rev-vdW-DF2//r²SCAN+rVV10 run on bare Ir(111) surface, reaction NMe2* → MeN=CH2* + H* (ligand's decomposition on a metal; following HNMe2 → NMe2* + H), periodic surface cell, 1.02 nm² (remark: not checked against measurements) finished: net energy change on reaction, ΔE = -0.29 eV, ΔE to the best-site product found = -0.39 eV
r2SCAN run on Ir interstitial in a-Ti47N33O20, initially placed in the largest voids and relaxed, averaged over sites (remark: a learned potential made the glass) finished: Bader partial charge of iridium at rest, not at the saddle point = -1.26 e, volume assigned to iridium at rest by Bader partitioning of the charge density = 24.2 Å3, magnetic moment of Ir at its equilibrium site = 0.0 Bohr magnetons, nearest-neighbor distance of Ir in the relaxed structure = 2.11 Å
G0W0 from r²SCAN + r²SCAN relaxation energies run on Dy2O3 [Ia-3], Zn at an interstitial site (Zn_i) (remark: a lower state may be missing; a charge may not be stable; the host's gap may be too narrow; not converged with the cell's size; not checked against measurements; 4f levels left out) finished: (-/2-) double acceptor level above the valence band = 5.45 eV
rev-vdW-DF2//r²SCAN+rVV10 run on anatase TiO2(101) fluorinated to 10.3 F per nm², ligand transfer F* + SiCl2(CH3)2 → Cl* + SiFCl(CH3)2, which hands Cl to a top Ti atom (originally bonded to 4 O and 2 F), 1.16 nm^2 surface supercell (remark: not checked against measurements; includes a rearrangement after desorption) finished: E_des of the gaseous product = -0.52 eV
RPBE ΔSCF on r²SCAN+rVV10 geometries run on pristine W(110), C atom (in C4H9S; bonded to 2 H, C and S) of reacted BuSH (split into C4H9S (on W) and H (on W)), surface coverage 0.88 nm⁻² (remark: its lab check passed, but had no case like this; other products may be lower) finished: carbon 1s electron binding energy below the Fermi level after calibration against a single experimental peak = 284.92 eV
B2GP-PLYP-D3(BJ)//ωB97X-D3(BJ) run on the gas-phase dissociative electron attachment e⁻ + BClI2 → BClI⁻ + I (remark: not checked against measurements) finished: 0 K thermochemical threshold energy = 1.81 eV
RPBE on rev-vdW-DF2 geometries run on one Ta atom on a perfect, vacancy-free 1H-NbS2 ML sheet (freestanding) (remark: the same calculation in r2SCAN+rVV10 missed its lab check) finished: binding energy at the most stable site, relative to the free atom (positive = bound) = 6.98 eV, transition-state energy relative to the isolated atom, for passage through the sheet = -4.98 eV
rev-vdW-DF2 run on 4-atom Ni cluster on CH3-terminated Si(111), with one CH3 per top-layer Si atom, adsorption only, no surface reaction (remark: the same calculation in r2SCAN+rVV10 missed its lab check; may include a change of the surface itself; an atom lies within the surface; the flat form isn't level) finished: energy of the heaped or upright form less the flat-lying form = 0.61 eV
r2SCAN run on InGaZnO4 quenched into the amorphous state at 270 K ps⁻¹, O atom (bonded to 3 In and 1 Zn; 2.78 Å from the defect) at an O vacancy (charge 0; the missing O was bonded to 2 In and 2 Zn; nearest metals In at 1.4 Å, Zn at 2.0 Å, Zn at 2.0 Å, Zn at 3.3 Å and Ga at 3.3 Å) (remark: such values missed their lab check; a learned potential made the glass; the structure isn't a minimum in HSE06; includes a lasting rearrangement of the glass) finished: oxygen-17 quadrupolar coupling C_Q = -3.02 MHz, η_Q = 0.57
HSE06-D3(BJ)//r²SCAN+rVV10 run on AlN(10-10) surface terminated by one NH2 per top-layer Al and one H per top-layer N, reaction N-AlEt2* + N2H4 → N-AlEt(NHNH2)* + C2H6 (co-reactant's ligand exchange; following N-H* + AlEt3 → N-AlEt2* + C2H6; the grafted Al is bonded to one N and one NH2 of the surface), periodic surface cell, 0.93 nm² (remark: r2SCAN+rVV10 missed its lab check on barriers) finished: activation barrier from the adsorbed state = 1.49 eV, transition-state energy relative to the separated reactants = 0.96 eV, E_b,rev referenced to the adsorbed products = 2.03 eV
HSE06-D3(BJ)//r²SCAN+rVV10 run on clean Ge(001)-2x1 with its in-plane lattice constant changed by +1.5%, reaction GeH4(g) → GeH3* + H* (dissociative adsorption) at the two atoms of one dimer (bare Ge and bare Ge), periodic surface cell, 2.64 nm² (remark: not checked against measurements) finished: energy of adsorption before reaction, with negative values for bound states = -0.50 eV, E_rxn (product vs. separated reactants) = -1.74 eV
PBE0-D3(BJ) run on the gas-phase reaction AlMe2Cl + HF → AlMe2F + HCl finished: absolute wavenumber of the transition state's imaginary normal mode = 443 1/cm, TS F-H bond distance (cleaving bond) = 1.271 Å, TS Al-Cl bond distance (cleaving bond) = 2.431 Å, length of the incipient Cl-H bond at the first-order saddle point = 1.464 Å, length of the incipient Al-F bond at the first-order saddle point = 1.802 Å
optB88-vdW//PBE0-D3(BJ) run on the gas-phase reaction CH2CHCHCH2 → CH2CCCH2 + H2 (remark: not checked against measurements) finished: reaction enthalpy Δ_rH at T = 298 K = 179.6 kJ mol⁻¹
PBE0-D3(BJ) run on gas-phase reaction BMe2(dmae) → BMe2 + dmae, dmae: 2-dimethylaminoethoxo finished: length of the B-O bond to the dissociating ligand before dissociation = 1.460 Å, length of the B-N bond to the dissociating ligand before dissociation = 1.722 Å, summed Wiberg-Mayer bond order to the departing ligand = 1.48, Q_Bader(L), L = leaving ligand, reactant geometry = -0.73 e, electronic dissociation energy to unrelaxed fragments = 649 kJ mol⁻¹
rev-vdW-DF2//r²SCAN+rVV10 run on amorphous SiO2 with a surface OH concentration of 4.1 per nm², reaction O-H* + SiHMe(OEt)2 → O-SiHMe(OEt)* + EtOH (first ligand exchange), periodic surface cell, 1.45 nm² (remark: r2SCAN+rVV10 missed its lab check on barriers; one patch of a glass that a learned potential made) finished: activation barrier from the adsorbed state = 1.16 eV, transition-state energy relative to the separated reactants = -0.05 eV, E_b,rev referenced to the adsorbed products = 1.11 eV
LDA on r²SCAN+rVV10 geometries run on Sc-doped 180° (010) domain wall (Sc on the Hf site) in the polar orthorhombic Pca2_1 phase of Hf0.5Zr0.5O2, with tetragonal displacements inverted across the wall and no slip of the polar layers, giving local Pbca order, alternating cation planes normal to c, charge state -1, defect occupying (0, 0, 0) in reduced coordinates of the nonpolar parent, 53 Å² of wall per defect, wall motion taking oxygen across the cation plane (remark: not checked against measurements; uncorrected for its images' field, which can attract the wall) finished: energy barrier for the DW to step through the point defect, easy direction of motion = 0.816 eV, ΔE‡ of the domain-wall step through the defect, harder direction = 0.825 eV, maximum cumulative energy rise as the domain wall passes the defect, easier direction = 0.816 eV, overall energy barrier for the domain wall to pass the defect, harder direction = 0.825 eV
r²SCAN+rVV10//rev-vdW-DF2 run on the reaction MoOI2* → MoI2* + O* on Si-terminated tetragonal MoSi2(112) (remark: the same calculation in rev-vdW-DF2 missed its lab check) finished: forward barrier E_a,fwd, referenced to the adsorbed reactant = 0.42 eV
LDA on r²SCAN+rVV10 geometries run on free-standing (100) slab of nonpolar orthorhombic (Pbcn) HfO2 with 4 cation layers, indices defined for lattice constants 4.9, 5.7, 5.2 Å, nothing adsorbed (remark: not checked against measurements) finished: surface energy (mean of both faces) = 2.12 J/m², E_rel (reference: bulk monoclinic P21/c) = 1169.0 meV per cation, total energy of the corresponding bulk phase relative to the bulk m-phase (P21/c) = 184.9 meV per cation, absolute vacuum-level difference between the two surfaces = 0.00 eV
r²SCAN-D4//ωB97X-D3(BJ) run on intermediate of the gas-phase ligand exchange Ir(acac)(CO)2 + Al(CH3)2Cl → IrCl(CO)2 + Al(acac)(CH3)2, singlet, with both the old and the new bonds; acac: acetylacetonate (remark: not checked against measurements) finished: enthalpy at 298 K with respect to the infinitely separated reactants = -78.9 kJ mol⁻¹
PBEsol on r²SCAN+rVV10 geometries run on Ga-doped 180° (010) domain wall (Ga on the Zr site) in the polar orthorhombic Pca2_1 phase of ZrO2, Pbca-type wall (tetragonal X_2⁻ mode changes sign, polar layers in register), net charge -1, defect at fractional position (0, 0, 0) of the nonpolar parent, wall area 54 Å² per defect (remark: not checked against measurements; uncorrected for its images' field, which can attract the wall) finished: defect-to-DW binding energy (positive means attraction) = 0.001 eV, abs(E_domain 1 − E_domain 2) of the defect = 0.000 eV
ωB97M-V//ωB97X-D3(BJ) run on gaseous GaH2(SMe), name: dihydrido(methanethiolato)gallium finished: ΔE for cation relaxation from the neutral equilibrium structure = -0.39 eV
PBEsol on r²SCAN+rVV10 geometries run on pair of Mg and Hf atoms, each substituting for Ga, at the 180° domain wall on the (10-10) plane of wurtzite GaN, zigzag IDB*, q = 0, defect sites (0.333, 0.667, 0) and (-0.333, 0.333, -0.5) in the nonpolar parent cell, 1 defect per 99 Å² (remark: not checked against measurements) finished: abs(E_domain 1 − E_domain 2) of the defect = 0.023 eV
HSE06 + Boltzmann transport with a constant mean free path run on Pd5GaAs [P4/mmm], geometry optimized at the r²SCAN level (remark: not checked against measurements) finished: transverse orbital magnetoresistance Δρ/ρ at Bλ = 100 T nm (averaged over three axes) = 1.4 %, transverse orbital magnetoresistance Δρ/ρ at Bλ = 1000 T nm (averaged over three axes) = 43 %, orbital contribution to the longitudinal magnetoresistance at Bλ = 100 T nm, averaged over x, y and z = 0.35 %, orbital contribution to the longitudinal magnetoresistance at Bλ = 1000 T nm, averaged over x, y and z = 7.7 %
PBE0-D3(BJ)//ωB97X-D3(BJ) run on AsH3⁺ + In + 2e⁻ fragmentation channel of gas-phase In(AsH3) under electron ionization (remark: not checked against measurements) finished: 0 K thermochemical threshold energy = 9.80 eV